Computed values

According to r2SCAN, Si substituting for Co at the coincidence interface of B20 CoSi(001) with Ti(0001) (one antisite atom per 1.15 nm², matched at 6:15 surface cells, rotated by 0°, Ti strained by 3.4% and -0.5%) (remark: this method missed its lab check; an idealized interface, with no sites tried inside the Ti; the partner has distorted; a lower, rearranged form isn't counted; may not be fully relaxed; the host has moments that may be an artifact; the interface was relaxed in a higher electronic state; the conductor would break within itself first) has an antisite-induced change in W_sep per atom, Rice–Wang thermodynamic model, antisite on the CoSi fracture surface (negative if embrittling) of -0.31 eV and a ΔW_sep/A, antisite atom on the CoSi fracture surface of -0.04 J/m2.
According to HSE06 on r²SCAN geometries, an O atom (bonded to 2 Ga and 1 Zn at 1.81 to 1.99 Å) in amorphous GaZnO_x (Ga/Zn = 1/1) (no defects, quench #2) (remark: such values missed their lab check; a learned potential made the glass) has a ¹⁷O NMR quadrupolar coupling parameter C_Q of 6.24 MHz.